First-principles data

Calculations on a neutral Co vacancy in PtCo$_{2}$ in I4/mmm (27-atom host supercell) with DFT (PBEsol) yield a mean radial displacement of the defect's first coordination shell (positive outward) of 0.008 Å and a max. displacement of host atoms of 0.100 Å.
With r2SCAN+SOC, we obtain for a Ta-on-Mo substitution (8-fold site) in Ru$_{7}$Mo$_{3}$Nb$_{4}$ in P2/m (1 in every 6 substituted) a substitutional energy of -1.30 eV.
Calculations on the (111) AlY$_{3}$ surface in Pm-3m (thickness t = 10.9 Å) with HSE06 hybrid DFT (remark: doubtful: it includes the strain energy of another functional's geometry) yield a specific surface energy of 1.02 J/m^2.
Calculations on LiNa$_{5}$O$_{6}$ in R32 with r2SCAN50 yield a theoretical bandgap of 7.40 eV.
Calculations on a Sn-on-Al substitution (2-fold site) in Al$_{9}$Ni$_{2}$Ba in P6/mmm (1 in every 18 substituted) with HSE06 hybrid DFT yield a substitutional energy of 1.30 eV.
Calculations on the (100) Cu$_{2}$SiSSe$_{2}$ surface in Cmc2$_{1}$ (thickness t = 5.7 Å) with r2SCAN meta-GGA yield an EA of 3.70 eV.
With r2SCAN+rVV10, we obtain for the (11-20) CoY$_{2}$MgO$_{6}$ surface in R-3 (thickness t = 8.1 Å) (remark: doubtful: it includes the strain energy of another functional's geometry) a specific surface energy of 1.42 J/m^2.
Calculations on the (001) NiPt$_{2}$Y$_{3}$ surface in P2$_{1}$/m (thickness t = 10.5 Å) with HISS (remark: doubtful: it includes the strain energy of another functional's geometry) yield a specific surface energy of 1.38 J/m^2.
With r2SCAN+D3(BJ), we obtain for a P-on-Se substitution (site 3 of 3) in WSe$_{6}$ICl$_{6}$ in P-1 (1 in every 12 substituted) a D(E) averaged from about 0.4 eV below to about 0.4 eV above E$_{F}$ of 0.532 states/eV per atom.
Calculations on GaZn$_{2}$Y$_{3}$ in P4/mmm with TASK yield a theoretical bandgap of 0.00 eV.
With r2SCAN meta-GGA, we obtain for Cu substituting for Pt (site 2 of 2) in Fe4Pt3Ni in P4/mmm (8.33% Cu) a D(E) averaged from about 0.4 eV below to about 0.4 eV above E$_{F}$ of 0.656 states/eV per atom, a spin polarization near E$_{F}$ of -56.52 %, a total magnetic moment per cell of 56.72 Bohr magnetons and a maximum local spin moment of 3.240 Bohr magnetons.
With r2SCAN+rVV10, we obtain for a Cl-on-S substitution (site 6 of 7) in CdAg$_{4}$Ge$_{2}$S$_{7}$ in Cc (1 in every 14 substituted) a substitutional energy of 0.19 eV.
With r2SCAN meta-GGA, we obtain for the neutral H interstitial in Cu$_{2}$RuBa$_{3}$O$_{9}$ in P-3m1 (relative to the pure elements, supercell of 30 atoms) (remark: doubtful) a formation enthalpy of -1.33 eV.
Calculations on the (11-20) Cu$_{2}$Pt surface in P-3m1 (thickness t = 4.0 Å) with r2SCAN meta-GGA yield a work function Φ of 4.84 eV.
Calculations on a Sn-on-Si substitution in Ag$_{2}$BeSiTe$_{4}$ in I-4 (1 in every 4 substituted) with HSE06 hybrid DFT yield a substitutional energy of -0.22 eV.
Calculations on the (110) AlIrNbLi surface in F-43m (thickness t = 4.3 Å) with MACE-MPA-0+D3(BJ) (machine-learned potential) yield a specific surface energy of 2.38 J/m^2.
Calculations on Sc$_{6}$C$_{2}$PSe$_{3}$ in P-1 with r2SCAN meta-GGA yield an a of 3.601 Å, a lattice parameter b of 7.470 Å and a cell length c of 8.267 Å.
Calculations on TiSi in Cmcm with DFT-LDA (remark: doubtful: it includes the strain energy of another functional's geometry) yield a ΔE$_{f}$ of -0.84 eV per atom. Measurements on TiSi (Pnma) find a formation enthalpy of -39.2 kcal/mol (298 K).
With DFT (PBEsol), we obtain for a neutral Sc vacancy (site 4 of 4) in Ga$_{3}$InSc$_{4}$N$_{8}$ in P3m1 (48-atom host supercell) a total magnetic moment per cell of 2.999 Bohr magnetons and a maximum local spin moment of 0.571 Bohr magnetons.
With r2SCAN meta-GGA, we obtain for a neutral Au vacancy (site 1 of 3) in Sn$_{8}$Cu$_{5}$Au$_{3}$ in P3m1 (relative to the pure elements, supercell of 48 atoms) a formation enthalpy of 1.02 eV.
Calculations on the (010) W$_{2}$VGeSi$_{5}$ surface in Fmm2 (thickness t = 13.6 Å) with HSE06 hybrid DFT yield a theoretical bandgap of 0.00 eV.
Calculations on the (110) RhAgCs$_{2}$F$_{6}$ surface in Fm-3m (thickness t = 6.2 Å) with DFT (PBEsol) yield a valence band maximum below the vacuum level of 4.88 eV.
With HSE06 hybrid DFT, we obtain for the (110) InHg$_{2}$Se surface in C2/m (thickness t = 3.9 Å) a theoretical minimum direct band gap of 1.229 eV.
Calculations on the (11-20) ZrSc$_{2}$O surface in P6$_{3}$/mmc (thickness t = 6.3 Å) with DFT (PBEsol) yield a specific surface energy of 1.56 J/m^2.